With DFT-PBEsol, we obtain for CO$_2$ (space group P3$_1$21, No. 152) a density ρ of 3.397 g cm⁻³, a mean nearest-neighbour distance of 1.394 Å, a lattice parameter along the a axis of 4.028 Å, a c-axis lattice parameter of 4.593 Å and a shortest interatomic distance involving C of 1.394 Å. Experiment gives CO2 (solid, Pa-3) a density of 1.563 g/cm³ (dry ice).
Calculations on LiCaMg$_2$ (space group P4/mmm, No. 123) with SCAN yield a V/N of 25.7 Å³/atom.
With PBE+D3(BJ), we obtain for ordered Nb$_{0.5}$Ta$_{0.5}$MoS$_4$ (space group Imm2, No. 44) a V/N of 18.0 Å³/atom.
With DFT-PBEsol, we obtain for Te2MoO9 (space group P-3m1) (at 9 GPa) a lattice parameter along the a axis of 5.279 Å, a c-axis lattice parameter of 6.459 Å, a density ρ of 5.275 g cm⁻³, a mean nearest-neighbour distance of 1.862 Å, a smallest first-neighbour distance of oxygen of 1.860 Å and a maximum first-shell bond length around oxygen of 1.872 Å.
With PET-OMAD-S (machine-learned potential), we obtain for CsCdSb (space group P4/nmm, No. 129) a V/N of 35.3 Å³/atom.
Calculations on Na$_3$SbAs$_2$Cl$_2$ (space group Fmm2, No. 42) (under 4.5 GPa) with DFT-PBEsol yield a V/N of 20.7 Å³/atom.
Calculations on delta-TaN (space group Fm-3m) with DFT-PBE yield a Poisson's ratio (Voigt–Reuss–Hill average) of 0.341, a longitudinal sound velocity v$_l$ (polycrystalline) of 5.719 km s⁻¹, an aggregate shear-wave velocity V$_S$ of 2.808 km s⁻¹ and an elastic Debye temperature θ$_D$ of 425.0 K.
Calculations on MgCdZn2S4 (space group P3m1) (+1% biaxial strain in the (0001) plane) with DFT-PBEsol yield a V/N of 21.6 Å³/atom.